First-principles data

Calculations on the reaction Zn(C2H5)2* → Zn(C2H5)* + C2H5* on Ru(0001) precovered with 4.9 C2H5 per nm² (1.02 nm² cell) with harmonic transition-state theory on optB88-vdW//rev-vdW-DF2 (remark: the same calculation in rev-vdW-DF2 missed its lab check on clean surfaces' barriers; the layer has a lower arrangement that the search missed; the search may have missed a lower arrangement of the layer; no saddle, as the path falls straight to the products; may be too fast, as any rise to the separated fragments isn't counted) yield a log10 γ (reaction probability per gas-phase collision with the surface, no blocking by the layer, 300 °C) of 0.0.

With harmonic transition-state theory on rev-vdW-DF2, we obtain for the reaction Mo(PhMe)2* → Mo(cyclo[C(CH2)CHCHCHCHCH])(PhMe)* + H* on Mo(110) precovered with 9.1 NH per nm² (1.75 nm² of surface per periodic cell) (remark: this method missed its lab check on clean surfaces' barriers; the layer has a lower arrangement that the search missed; the barrier may be too high, as the path starts above the reactants' lowest state; the layer rearranges into a higher form than its reference, and a lower one may exist; any barrier to entering the layer is left out; may be too fast, as any rise to the separated fragments isn't counted) a log10 γ (reaction probability per gas-phase collision with the surface, no blocking by the layer, 300 °C) of -2.9.

Calculations on HI* → H* + I* on CO-precovered Rh(111) (9.9 CO/nm²) (1.01 nm² of surface per periodic cell) with harmonic transition-state theory on rev-vdW-DF2 (remark: this method missed its lab check on clean surfaces' barriers; any barrier to entering the layer is left out) yield a log10 γ (reaction probability per gas-phase collision with the surface, no blocking by the layer, 300 °C) of -2.9.

With harmonic transition-state theory on r²SCAN+rVV10//rev-vdW-DF2, we obtain for the splitting of surface-bound CH3CH2I into surface-bound CH3CHI and one hydrogen adatom on iridium (111) precovered with methylcyclopentadienyl at an areal density of 1.9 nm⁻² (1.61 nm² of surface per periodic cell) (remark: the same calculation in rev-vdW-DF2 missed its lab check on clean surfaces' barriers; the barrier may be too high, as the path starts above the reactants' lowest state; any barrier to entering the layer is left out) a log10 γ (reaction probability per gas-phase collision with the surface, no blocking by the layer, 300 °C) of -2.2.